First-principles data

Q: What does r2SCAN give for CrIrO<sub>6</sub>Zn (P4<sub>2</sub>nm)?
A: The log moment slope with log volume is 2.34 and the hydrostatic bulk modulus is 205 GPa.

Task: estimate the r2SCAN result for Pd<sub>5</sub>Sb (C2/m).
Answer: electrons per atom (filled shells, Pd 4d) 9.4, band centre from the Fermi level (filled shells, Pd 4d) -2.67 eV, electrons per atom (filled shells, Sb 5s) 1.5, band centre from the Fermi level (filled shells, Sb 5s) -10.25 eV, electrons per atom (filled shells, Sb 5p) 3.1 and band centre from the Fermi level (filled shells, Sb 5p) -4.83 eV

Task: estimate the r2SCAN result for AlMg<sub>2</sub>N<sub>4</sub>Ta (Pmn2<sub>1</sub>).
Answer: electrons per atom (filled shells, Al 3p) 0.9, band centre from the valence band top (filled shells, Al 3p) -3.08 eV, electrons per atom (filled shells, Ta 5d) 2.8, band centre from the valence band top (filled shells, Ta 5d) -2.84 eV, electrons per atom (filled shells, N 2p) 4.6 and band centre from the valence band top (filled shells, N 2p) -1.93 eV

Task: estimate the r²SCAN+rVV10 result for GeLa<sub>5</sub>Se<sub>4</sub> (I4/m).
Answer: width of hyperbolic range 0.00 eV and mean interband ε2 from 800 to 2500 nm 3.0

Task: estimate the r²SCAN+U shifted to the HSE06 gap result for LiMoO<sub>4</sub>Si (Cmcm).
Answer: refractive index at 589 nm (along a) 1.94, refractive index at 589 nm (along b) 1.98 and refractive index at 589 nm (along c) 2.02

Task: estimate the r²SCAN+U result for BaFe<sub>4</sub>O<sub>7</sub>Tm (P2<sub>1</sub>).
Answer: volume 14 Å³/atom

Q: What does r²SCAN+rVV10 give for ordered Rb<sub>0.5</sub>Na<sub>1.5</sub>S (C2/m)?
A: The hole mass (along b) is 1.8 m_e, the hole mass (at 21° from [101]) is 3.3 m_e and the hole mass (at 6° from [10−1]) is 24 m_e.

Q: What does r²SCAN+U give for AgCu2SnF8 (C2/m)?
A: The volume is 14 Å³/atom.

Q: What does r²SCAN+rVV10 give for GeSe<sub>4</sub>U (P2/m)?
A: The electron mass within layers is 2.9 m_e, the electron density of states mass is 14 m_e, the effective density of conduction states at 300 K is 1.3e+21 per cm³, the distance to the next conduction band is 0.00 eV, the hole mass is 1.3 m_e and the hole mass within layers is 0.94 m_e.

Task: estimate the r²SCAN+rVV10 result for Ba5Bi2P (C2/c).
Answer: magnetisation 0.033 T

Task: estimate the r²SCAN+U result for CuIrMnO<sub>6</sub> (C2/c).
Answer: elastic constant (C44) 52.5 GPa, elastic constant (C55) 56.5 GPa, elastic constant (C66) 97.8 GPa, elastic constant (C15) -6.7 GPa, elastic constant (C25) 27.8 GPa and elastic constant (C35) 18.0 GPa

Task: estimate the r2SCAN result for CoRh<sub>2</sub>Ti<sub>3</sub> (P4/mmm).
Answer: shear modulus 50.6 GPa, Young's modulus 139 GPa, Poisson ratio 0.38, density 7.90 g/cm³, hydrostatic bulk modulus 190 GPa and universal anisotropy index 1.4

Q: What does r2SCAN give for Au<sub>4</sub>PdPt (Amm2)?
A: The volume is 17 Å³/atom.

Task: estimate the r2SCAN result for O<sub>14</sub>Tl<sub>3</sub>V<sub>5</sub> (P31m).
Answer: mean Bader charge (Tl) 0.87 e, mean Bader charge (V) 2.29 e and mean Bader charge (O) -1.00 e

Q: What does HSE06 give for CuSe<sub>2</sub>Te<sub>2</sub> (C2/c)?
A: The calculated band gap is 0.0 eV.

Task: estimate the r2SCAN result for As<sub>8</sub>Ni<sub>11</sub> (P4<sub>1</sub>2<sub>1</sub>2).
Answer: permittivity at 633 nm (ε1) -4.6 and permittivity at 633 nm (ε2) 19